Calculated properties

[HISS] monoclinic ZrO2 in P21/c, Mg on Zr's site, net spin 0 μB at charge 0 and 1 μB at charge -1 (remark: a lower electronic state was found; one charge is never the lowest (negative U); one vibration describes it poorly; the host also self-traps holes; from an extrapolated curve; such barriers missed their lab check, and real ones can be far lower): Marcus barrier for hole capture in charge state -1 = 0.23 eV
[B3LYP-D4/C-PCM with no outer waters] [Cu(C₆H₈N₃O₂)(H₂O)] in aqueous solution, distorted trigonal planar, singlet, ligand bound by 1 amine N and 1 ring N, protonated at ring N; ligand, in any protonation state: L-histidinate: Cu–N_ring bond distance = 1.959 Å, copper–amine nitrogen bond length = 2.104 Å, Cu–O(H2O) bond length = 2.034 Å
[r2SCAN ΔSCF on r2SCAN+rVV10 geometries] fluorine-terminated m-HfO₂(001) with a bridging F density of 7.6 nm⁻², N atom (in H6NSi2; bonded to 2 Si, and to Hf of the surface) of reacted trisilylamine (split into H6NSi2 (on Hf) and SiH3 (on O)), adsorbed at a surface density of 0.95 × 10¹⁴ per cm² (remark: not checked against measurements; one of several forms of this termination; the surface is metastable, as it has a lower form; other products may be lower): N 1s binding energy shift relative to N bonded to 3 Si in gas-phase SiH₃(NSi₂H₆) = -1.57 eV, ΔBE_initial(N 1s) vs. N bonded to 3 Si in SiH₃(NSi₂H₆)(g) = -0.09 eV, N 1s BE shift due to final-state effects, referenced to N with 3 bonded Si neighbors in SiH₃(NSi₂H₆) vapor = -1.48 eV
[PBEsol on r2SCAN geometries] stack of HfO₂ (monoclinic, (010) orientation) between TiN(001) electrodes with its oxygen content raised by 7.5 atoms/nm², Ti on Hf's site (2.9 Å into the monoclinic HfO2(010) from the electrode's outer plane; nearest its centre are Ti at 0.0 Å, O at 1.9 Å and O at 1.9 Å) in a stack (remark: atoms' shifts narrowly missed their lab check; one small model of the interface): defect-induced O 1s XPS binding energy shift in the initial-state approximation for the one atom of the lower-valued of 2 types located 1.9 Å from the center of the defect = 0.11 eV, defect-induced O 1s core-level binding energy shift (initial-state approximation, mean of 2 atoms at 1.9 Å from the defect centre, higher-valued of 2 groups there) = 0.23 eV, defect-induced O 1s XPS binding energy shift in the initial-state approximation for the one atom of the lower-valued of 2 types located 2.0 Å from the center of the defect = -0.04 eV, defect-induced O 1s core-level binding energy shift (initial-state approximation, single atom at 2.0 Å from the defect centre, higher-valued of 2 groups there) = 0.04 eV, defect-induced initial-state ΔEB(O 1s) for one atom at a distance of 2.1 Å from the defect center = 0.18 eV, defect-induced initial-state ΔEB(O 1s) for one atom at a distance of 2.8 Å from the defect center = -0.23 eV
[r2SCAN+rVV10] t-ZrO₂:Al (P42/nmc) with 12.5% Al on the cation sublattice and 3.12% charge-compensating V_O on the O sublattice, in-plane cell vectors of the polar phase's (111) plane scaled by +2% biaxial strain, own orientation of lowest energy, one special quasi-random Zr₂₈Al₄O₆₂ cell (remark: the tetragonal cell is distorted, and is tetragonal only on average): average Bader charge of Al = 2.58 e, average Bader charge of Zr = 2.69 e, average Bader charge of O = -1.38 e
[optB88-vdW//rev-vdW-DF2] HCOOH* → COOH* + H* on Mo(321) precovered with 3.0 (CH₃)₃CN/nm², lateral cell area: 1.67 nm² (remark: the same calculation in rev-vdW-DF2 missed its lab check on clean surfaces' barriers; the layer rearranges into a lower form than its reference; the layer has a lower arrangement that the search missed; counts from the reactant's rearranged layer; the search may have missed a lower arrangement of the layer): forward barrier Ea,fwd, referenced to the adsorbed reactant = 0.27 eV, Ea,rev (from separately adsorbed products) = 0.96 eV
[r2SCAN+rVV10//rev-vdW-DF2] SiH₃SiH₂ on Ni/Si-terminated NiSi(111) with 1.3 iPr-amd nm⁻² preadsorbed, 1.54 nm² cell, iPr-amd: N,N'-diisopropylacetamidinate (remark: the same calculation in rev-vdW-DF2 missed its lab check on clean surfaces): ΔE_form (ref. SiH₄(g) and H₂(g)) = -1.26 eV
[r2SCAN] Sn-doped BP (F-43m, 3.12% of B sites substituted, 1.3×10²¹ cm⁻³), periodically doped with neutral impurities, r2SCAN cell parameters from before doping, excluding SOC (remark: not checked against measurements): Fermi velocity relative to that of the undoped band, corrected for supercell zone folding = 0.99, spectral weight retained by the unfolded band at EF = 81 %, relative Sn weight in the band's Fermi-surface states = 6.2 %, band weight on replaced host atom (undoped, at FS) = 1.2 %
[RPBE//r2SCAN+rVV10] bare GaN(112̄0), reaction C3H8(g) → CH(CH3)2* + H* (dissociative adsorption; CH(CH3)2 goes to the Ga atom and H to the N atom) at two bonded surface atoms (bare Ga and bare N), lateral cell size 1.14 nm² (remark: not checked against measurements): adsorption energy E_ads of the reactant (negative = exothermic) = 0.26 eV, E(product) − E(separated reactants) = 0.04 eV
[harmonic transition-state theory on optB88-vdW//rev-vdW-DF2] reaction Ir(MeCp)(chd)* → Ir(chd)* + (MeCp)* on Ir(211) precovered with 7.7 NH per nm², 1.82 nm² cell, chd: 1,3-cyclohexadiene (remark: the same calculation in rev-vdW-DF2 missed its lab check on clean surfaces' barriers; the barrier may be far too high, as the path may not begin at the reactant's lowest pose; may be too fast, as any rise to the separated fragments isn't counted): log10(reaction probability per collision from the gas) at 300 °C, site blocking by the layer ignored = 0.0
[HSE06 on r2SCAN geometries] amorphous oxide with a metal composition of In:Ga:Zn = 5:1:6, Zn atom (bonded to 5 O; to 4 O without the defect; 3.63 Å from the defect) at an O vacancy with one H 2.5 Å away (charge -1; as H on metal; the missing O was bonded to 2 In and 2 Zn; the metals nearest to the vacant site are In at 1.6 Å, In at 1.9 Å, In at 2.5 Å, Zn at 2.5 Å and Zn at 2.8 Å) (remark: such values missed their lab check; a learned potential made the glass; it may ionize in a larger cell; metals trap two of the electrons, and in HSE06 such forms are almost never as stable as charge +1; includes a lasting rearrangement of the glass; the sign means little, as η is near 1): C_Q (e²qQ/h) of ⁶⁷Zn = -13.5 MHz
[r2SCAN on r2SCAN+rVV10 geometries] isolated slab with 8 metal-atom layers built from bulk ferroelectric Pca21 Hf₀.₅Zr₀.₅O₂ in the (101) orientation, polar along c, Hf and Zr ordered in alternate layers, positive face with 3 adsorbed H₂O minus 1 H⁺, negative face with 3 adsorbed H₂O plus 1 H⁺, all per 37 Å² (remark: not checked against measurements; sensitive to the arrangement of H): vacuum level difference between the polar faces (positive minus negative) = 0.01 eV
[HSE06 on r2SCAN geometries] amorphous oxide with a metal composition of In:Ga:Zn = 3:1:2, Ga atom (bonded to 4 O; 3.38 Å from the defect) at an O vacancy with one H 2.8 Å away (charge -1; as H on metal; the missing O was bonded to 2 In, 1 Ga and 1 Zn; the metals nearest to the vacant site are In at 1.5 Å, In at 2.1 Å, Zn at 2.2 Å, Ga at 2.2 Å and Ga at 3.4 Å) (remark: such values missed their lab check; a learned potential made the glass; metals trap two of the electrons, and in HSE06 such forms are almost never as stable as charge +1): ⁷¹Ga quadrupolar coupling constant C_Q = 23.5 MHz
[TASK on r2SCAN geometries] InAlP2 (P-4m2) with Si on 12.5% of the In sites (1.4×10²¹ cm⁻³), ordered alloy, periodic array of neutral dopants, at the undoped r2SCAN lattice, no spin-orbit coupling (remark: the same calculation in HSE06 missed its lab check; the band is ill-defined at some k-points; the sampled k-points may miss some valleys): m*e,opt = 0.458 m₀, unscreened plasma energy ħω_p = 2.02 eV
[r2SCAN on HSE06 geometries] GaP, complex formed by a substitutional S impurity at the P site and a substitutional O impurity at the P site, charge +1, spin 1/2, about Cs symmetry, nucleus: P with 4 Ga at 2.35 to 2.37 Å, 2.37 Å from the atom with the most spin, mean of 2 alike (remark: this charge is never the stable one; the isotropic part lacks core polarization): isotropic hfcc a(³¹P) = 137 MHz, dipolar ³¹P hyperfine coupling T (A∥ = A_iso + 2T) = 25.5 MHz
[r2SCAN+rVV10] bare W(110), band of the symmetric W-C stretch of C bonded to Mo, O and three W (mixed with the skeletal bend at C bonded to Mo, O and three W; the higher in wavenumber of 2 such; one mode per cell) at the reacting site after the step Mo(CO)6 → Mo(CO)5* + CO*, 1.1 nm² cell (remark: not checked against measurements; the product may have lower forms): absolute IR intensity A per cell (E-field perpendicular to the surface) = 26 km/mol
[r2SCAN] Ge in Fd-3m, N on Ge's site at the 30° Shockley partial, Burgers vector 1/6⟨112⟩, line along ⟨110⟩, glide plane (111), core structure: glide set, with its core atoms paired along the line, one defect per 16.1 Å of line: shortest bond length of N at the dislocation core in the -1 charge state = 1.93 Å, net atomic charge of N at the dislocation core from Löwdin population analysis, charge state -1 = -0.77 e, distance from the dislocation core center to the most stable site, q = -1 = 1.0 Å, excess Voronoi volume, in the undecorated dislocation core, of the lowest-energy site for defect charge -1 = 2.3 %
[RPBE//r2SCAN+rVV10] fluorinated wz-ZnO(101̄0), 11.9 F nm⁻², ligand transfer F* + AlF(CH3)2 → CH3* + AlF2(CH3), which hands CH3 to a top Zn atom (originally bonded to 4 F and 1 O), A = 1.34 nm² per surface cell (remark: not checked against measurements; the surface is metastable, as it has a lower form): energy of the most strongly bound state found relative to the separated reactants = -0.96 eV, reaction energy from the deepest bound state found to the separated products = 0.54 eV
[r2SCAN+rVV10] 6-coordinate surface site on α-AlF₃(011̄2), ligand transfer F* + AlCl(CH3)2 → CH3* + AlFCl(CH3), which hands CH3 to a top Al atom (originally bonded to 6 F; already with 1 CH3 in place of as many F), A = 1.92 nm² per surface cell: difference in zero-point energy between the transition state and the adsorbed state (TS minus adsorbed) = -0.03 eV, difference in zero-point vibrational energy between the transition state and the separated reactants = 0.01 eV, zero-point energy correction to the pre-reaction adsorption energy = 0.04 eV
[r2SCAN+rVV10 with HSE06 band edges + a hydrogenic model with r2SCAN's band mass] B1 PbS, substitutional Er impurity at the Pb site, optimal growth conditions for doping, Er at -3.95 eV and Pb at 0 eV on a chemical-potential scale where the pure elements are 0 (remark: the guest's 4f shell is frozen; not checked against measurements): formation energy at the VBM for charge state 0 = 0.20 eV
[harmonic transition-state theory on rev-vdW-DF2] the reaction HCOOH* → HCO* + OH* on Rh(211) precovered with 2.8 CH2CHCH2 per nm², 1.07 nm² cell (remark: this method missed its lab check on clean surfaces' barriers; an adsorbed state may be short-lived; the layer rearranges into a higher form than its reference, and a lower one may exist): log10 of the reverse reaction rate per site in s⁻¹ at unit coverages and 300 °C = 4.5
[PBEsol on HSE06 geometries] InP, In on the P site, charge +2, spin 1, about C3v symmetry, nucleus: P with 4 In at 2.52 to 2.57 Å, 4.3 Å from the atom with the most spin, mean of 6 alike (remark: the ground state is unsure; the isotropic part lacks core polarization; in a test radical the isotropic part was over 25% off the all-electron value): isotropic hfcc a(³¹P) = 23.7 MHz, dipolar ³¹P hyperfine coupling T (A∥ = A_iso + 2T) = 10.4 MHz
[PBEsol on r2SCAN geometries] Sn_W in a-W₃₆Si₁₄N₅₀, arithmetic mean over sites (remark: not checked against measurements; a learned potential made the glass; only 1 site gave a value; sites were chosen for an easy hop of the host's atom): binding energy to a neighboring W vacancy (positive = attractive) = 0.55 eV, ΔQ relative to W self-diffusion (ΔEm − Eb, vacancy mechanism, Eb > 0 for attraction) = -0.71 eV
[r2SCAN] IrAl in Pm-3m, Li migration by the vacancy mechanism, on Ir's site, paired with a vacancy of Ir: Bader charge on Li in the most stable configuration = 0.83 e, magnetic moment of Li in the lowest-energy state = 0 Bohr magnetons, relaxation volume in the lowest-energy state = -6.4 Å^3, d_min(Li-Al) in the lowest-energy configuration = 2.55 Å, d_min(Li-Ir) in the lowest-energy configuration = 2.96 Å
[HSE06] cubic Y₂O₃, complex formed by a substitutional Ge impurity at the Y site and a substitutional Al impurity at the Y site, energetically preferred configuration in each charge state (remark: not checked against measurements): minimum principal component of the elastic dipole tensor, charge state -1, Fermi level at the valence band maximum (positive for expansion) = -9.7 eV, intermediate principal component of the defect elastic dipole in charge state -1, Fermi energy at the valence-band maximum, positive for a defect that expands the host = -6.2 eV, most positive principal value of the elastic dipole tensor for charge state -1, Fermi level pinned at the VBM (positive for an expansive defect) = -3.5 eV
[r2SCAN] polar orthorhombic (Pca21) Hf₀.₅Zr₀.₅O₂ with Mg on 6.25% of the cation sites and Ta on 12.5% of the cation sites, zero stress, single Hf₁₃Zr₁₃Ta₄Mg₂O₆₄ SQS cell, homogeneous polarization switching with polar and spacer layers interchanged (remark: the same calculation in r2SCAN+rVV10 missed its lab check; another path to the same state is lower; real films switch at far lower fields): intrinsic coercive field from the maximum slope of the switching path, forward = 8.9 MV/cm, ideal coercive field from the steepest point of the switching energy profile, backward = 12.9 MV/cm
[ωB97M-V/SMD//B3LYP-D4] the aqueous cleavage of the Si-O bond of Si(OH)F2-OSiH3 (a cluster model of SiO2) by OH⁻, 6 further explicit waters, etchant at 1 mol/L, associative path (remark: this method missed its lab check; the change with temperature is unreliable): ΔG‡ at 80 °C (maximum rise in G from the reactants or any prior minimum) = 66.2 kJ/mol, common logarithm of the transition-state theory (TST) rate per bond per second in 1 molar etchant at 80 °C = 3.1
[PBEsol on HSE06 geometries] 4H-SiC in P63mc, C on Si's site next to interstitial C, 4H polytype, charge +1, spin 1/2, on the quasi-cubic site of Si, about Cs symmetry, nucleus: C with 3 C at 1.40 to 1.47 Å, part of the defect, 1.4 Å from the atom with the most spin: ¹³C isotropic hyperfine parameter a_iso = -15.5 MHz, ¹³C anisotropic hyperfine parameter b (A∥ = a + 2b) = -1.42 MHz, Voronoi atomic spin population ρ = 0.001 electrons
[LAK ΔSCF on r2SCAN geometries] amorphous In-Zn oxide (In:Zn = 5:1), O atom (neighbours Zn at 2.09 Å (which has 4 O), In at 2.11 Å (5 O), Zn at 2.15 Å (5 O), In at 2.17 Å (6 O)), defect-free, quenched sample 3 (remark: not checked against measurements; a learned potential made the glass): O 1s core-level shift (CLS) from the mean O binding energy in the pristine film = -0.20 eV
[ωB97M-V/C-PCM//B3LYP-D4 with no outer waters and a literature proton hydration energy] the aqueous equilibrium [Y(C5H7O2)(H2O)6]²⁺ ⇌ [Y(C5H7O2)(OH)(H2O)5]⁺ + H⁺, ligand, in any protonation state: acetylacetonate (remark: the same calculation in ωB97M-V/SMD missed its lab check): dissociation constant (pKa, 25 °C) = 5.9
[HSE06] zircon-type HfSiO₄, complex formed by a vacancy on the Hf sublattice and a substitutional F impurity at the O site, charge 0, spin 1/2, about C1 symmetry, nucleus: O with 1 Si at 1.63 Å and 2 Hf at 2.11 to 2.28 Å, 2.82 Å from the atom with the most spin (remark: this charge is never the stable one): principal component of A(¹⁷O) with the smallest absolute value = -0.14 MHz, intermediate-magnitude principal value of the ¹⁷O hyperfine tensor = -0.24 MHz, principal component of A(¹⁷O) with the largest absolute value = -12.6 MHz, core contribution to the ¹⁷O Fermi contact term = 3.14 MHz
[r2SCAN] W₂N in I4₁/amd, Ir hopping between interstitial positions: net Bader charge of the Ir atom in the transition state = -1.04 e, Ir magnetic moment at the saddle point = 0 Bohr magnetons, relaxation volume ΔV_rel at the transition state = 27.4 Å^3, shortest Ir-W interatomic distance at the saddle point = 2.24 Å, shortest Ir-N interatomic distance at the saddle point = 2.65 Å